Formula & Symmetry & System & Method & Remark & Result \\
\hline
PbSnSe$_2$ & R3m & - & r²SCAN+rVV10 & - & calculated minimum direct band gap 1.031 eV \\
LiCoSO4F & P-1 & neutral F vacancy, 32-atom cell, from the pure elements & PBEsol & - & E$_f$ 4.5 eV \\
Co$_2$ZrSi$_2$ & I4/mmm & - & HSE12s & - & average DOS within approximately ±0.4 eV of the Fermi level 0.288 states/eV per atom \\
ordered Sc$_{0.2}$In$_{0.6}$Ga$_{0.2}$N & Imm2 & - & r²SCAN+D3(BJ)-ATM & - & ΔE$_f$ -0.5 eV/atom \\
monoclinic wolframite-type CuWO4 & P2/c & (001) surface, 10.0 Å film & PBEsol & not the ground state & largest atomic spin magnetic moment 0.572 Bohr magnetons \\
Y$_6$As$_3$TeS$_2$ & C2/m & neutral arsenic-site vacancy (VAs) (site 1 of 2), 36-atom cell, from the pure elements & r2SCAN & - & E$_f$ 4.3 eV \\
Ti$_6$CO$_2$(001) slab & Pnnm & 4.4 Å film & HSE06 & - & work function 3.3 eV \\
ScVP$_2$O$_8$ & C2/m & - & HSE06 & - & net magnetic moment μ 0.2 Bohr magnetons per atom \\
A15 V$_3$Co & - & arsenic on the cobalt site (As$_{Co}$), 1 in 8 & r²SCAN+rVV10 & - & substitutional energy -1.0 eV \\
ScZrSe & - & (101)-oriented film, about 10 Å thick (on the ordered crystal's own axes) & r2SCAN & - & average DOS within approximately ±0.2 eV of the Fermi level 0.922 states/eV per atom \\
Cu$_2$CdSnTe$_4$ & I$\bar{4}$2m & platinum on the cadmium site (PtCd), 1 in 4 & PET-OMAD-S (machine-learned potential) & - & substitutional energy 1.0 eV \\
ThNiSi & I4$_1$md & - & r2SCAN & - & atomic volume 19 Å^3/atom \\
Mg$_2$MnGaN$_4$(010) slab & Pmn2$_1$ & 11.4 Å film & MS1 & - & VBM depth below vacuum 3.6 eV \\
Cu$_8$Sb & I4/mmm & - & MS1 & - & average DOS within approximately ±0.2 eV of the Fermi level 0.338 states/eV per atom \\
CoPt$_3$Ni$_2$Al$_5$Cd & C2/m & close pair & PET-OMat-S (machine-learned potential) & not the ground state & pair interaction energy (negative = attractive) -0.158 eV \\
ordered Ga$_{0.6}$Al$_{0.4}$P$_{0.2}$Sb$_{0.8}$(11$\bar{2}$0) slab & R3m & 4.2 Å film & SevenNet-l3i5 (machine-learned potential) & - & surface energy σ 0.4 J/m^2 \\